DFT results

DFT (PBEsol) run on trigonal AlInNSb (P3m1), neutral Al_{In} center, simulation box of 36 atoms finished: density of states within about 0.4 eV of the Fermi level = 0.258 states/eV per atom
hybrid DFT (HSE06) run on trigonal CN3Nb8 (P-3m1), O_{N} center (site 2 of 2), 1 in every 12 substituted finished: density of states within about 0.4 eV of the Fermi level = 0.340 states/eV per atom
MS0 run on Ta3NbW4 (I4mm) finished: density of states within about 0.4 eV of the Fermi level = 0.644 states/eV per atom, energy of mixing from NbW and TaW in the P4/nmm structure = -1.140 meV/atom
DFT (r2SCAN) run on Y2CrPt3Si4 (P-4m2), neutral Pt vacancy (5-fold site), 30-atom cell finished: density of states within about 0.4 eV of the Fermi level = 0.350 states/eV per atom, spin polarisation near the Fermi level = -1.67 %, net spin moment of the cell = 8.239 μB, largest spin moment on one atom = 2.879 μB
DFT (LDA) run on orthorhombic Ag2RuZn5 (Fmmm), neutral V_{Ag} center, simulation box of 32 atoms finished: density of states within about 0.4 eV of the Fermi level = 0.357 states/eV per atom
DFT (r2SCAN) run on rhombohedral NSr3Zn (R-3m), Al_{Zn} center, 1 in every 7 substituted finished: density of states within about 0.4 eV of the Fermi level = 0.717 states/eV per atom
rMS-RPBEl run on Rh2PtIn (P4/mmm), neutral Pt vacancy, 32-atom cell finished: density of states within about 0.4 eV of the Fermi level = 0.882 states/eV per atom
DFT (PBEsol) run on orthorhombic Ga2InPd8 (Immm) finished: density of states within about 0.4 eV of the Fermi level = 0.431 states/eV per atom
HISS run on orthorhombic Al4CuRh3 (Pmmm), neutral Rh_{Al} center (next to 8 Rh), simulation box of 32 atoms finished: density of states within about 0.4 eV of the Fermi level = 0.331 states/eV per atom
WC run on HfWTi2O8 (P-4m2) finished: density of states within about 0.4 eV of the Fermi level = 0.217 states/eV per atom
hybrid DFT (HSE06) run on L12 Pt3Ag (Pm-3m) finished: density of states within about 0.4 eV of the Fermi level = 0.613 states/eV per atom
DFT (PBEsol) run on tetragonal Al2CuFeRh2Ti2 (P-4m2) finished: density of states within about 0.4 eV of the Fermi level = 0.589 states/eV per atom
hybrid DFT (HSE06) run on ScIrRh6 (Fm-3m), neutral Ir-on-Rh antisite, 32-atom cell finished: density of states within about 0.4 eV of the Fermi level = 0.619 states/eV per atom
r2SCAN+rVV10 run on orthorhombic Cu5Pt7 (Pmm2), Co_{Pt} center (site 5 of 5), 4.76% Co doping finished: density of states within about 0.4 eV of the Fermi level = 0.666 states/eV per atom, spin polarisation near the Fermi level = -5.89 %, largest spin moment on one atom = 2.267 μB
DFT (r2SCAN) run on hexagonal AlSc2 (P63/mmc), In_{Al} center, 25% In doping finished: density of states within about 0.4 eV of the Fermi level = 1.042 states/eV per atom
HISS run on monoclinic Co3Pd3V4 (Pm) finished: density of states within about 0.4 eV of the Fermi level = 0.425 states/eV per atom, spin polarisation near the Fermi level = -23.01 %, largest spin moment on one atom = 1.927 μB
SCAN+rVV10 run on tetragonal GePt2 (I4/mmm) finished: density of states within about 0.4 eV of the Fermi level = 0.275 states/eV per atom
DFT (r2SCAN) run on hexagonal B2V, W_{V} center, 1 in every 8 substituted finished: density of states within about 0.4 eV of the Fermi level = 0.370 states/eV per atom
DFT (r2SCAN) run on rhombohedral In3S (R-3m) finished: density of states within about 0.4 eV of the Fermi level = 0.340 states/eV per atom
DFT (r2SCAN) run on Cd5HgO6 (C2/m), Au substituting for Cd (site 2 of 3), 1 in 15 finished: density of states within about 0.4 eV of the Fermi level = 0.082 states/eV per atom
WC run on D022 Al3Nb finished: density of states within about 0.4 eV of the Fermi level = 0.181 states/eV per atom
hybrid DFT (HSE06) run on cubic GeNi2Zn3 (Fd-3m), Mn_{Ni} center, 1 in every 8 substituted finished: density of states within about 0.4 eV of the Fermi level = 0.214 states/eV per atom, spin polarisation near the Fermi level = -0.85 %, net spin moment of the cell = 4.086 μB, largest spin moment on one atom = 3.933 μB
MS1 run on Zr2Ru3NiSi3 (Amm2) finished: density of states within about 0.4 eV of the Fermi level = 0.582 states/eV per atom
BLYP run on WB2 (R-3m), Ti substituting for W, 7.14% Ti finished: density of states within about 0.4 eV of the Fermi level = 0.284 states/eV per atom
DFT (PBEsol) run on rhombohedral CuGaY4Zn2 (R-3m), Hg_{Zn} center, 1 in every 8 substituted finished: density of states within about 0.4 eV of the Fermi level = 0.847 states/eV per atom
DFT (PBEsol) run on inverse Heusler CoFe2Ge, Cd_{Ge} center, 1 in every 8 substituted (remark: doubtful: the average over energy may be far from the value at the Fermi level itself, and can even change the other way) finished: density of states within about 0.4 eV of the Fermi level = 0.683 states/eV per atom, spin polarisation near the Fermi level = -7.83 %
DFT (PBEsol) run on orthorhombic MoRh2 (Pnma), Fe_{Rh} center (site 1 of 2), 1 in every 16 substituted finished: density of states within about 0.4 eV of the Fermi level = 0.691 states/eV per atom
HSEsol run on tetragonal Ga5MnZr (P4/mmm) finished: density of states within about 0.4 eV of the Fermi level = 0.313 states/eV per atom, spin polarisation near the Fermi level = -7.32 %, largest spin moment on one atom = 3.034 μB
mBEEF run on monoclinic AuIrMg4RhRu (P2/m) finished: density of states within about 0.4 eV of the Fermi level = 0.665 states/eV per atom
DFT (r2SCAN) run on cubic Hf6N2TiZr (Fm-3m) finished: density of states within about 0.4 eV of the Fermi level = 0.859 states/eV per atom, shear modulus (Hill average) = 85.25 GPa, Young's modulus (Hill average) = 215.3 GPa, energy of mixing from Hf3ZrN and Hf3TiN in the Pm-3m structure = 9.107 meV/atom, Poisson's ratio (Hill average) = 0.263, longitudinal speed of sound in a polycrystal = 4.808 km/s
DFT (LDA) run on monoclinic BiIn3Te6 (P21/m) finished: density of states within about 0.4 eV of the Fermi level = 0.206 states/eV per atom
hybrid DFT (HSE06) run on tetragonal Ga3PtSr (I4mm), Zn_{Pt} center, 1 in every 5 substituted finished: density of states within about 0.4 eV of the Fermi level = 0.351 states/eV per atom